Calculated properties

* TiTaNbMo3 (space group Cmm2), shear strain of +2.25% between the [001] and [010] directions: PW91 density of states within about 0.2 eV of the Fermi level 0.961 states/eV per atom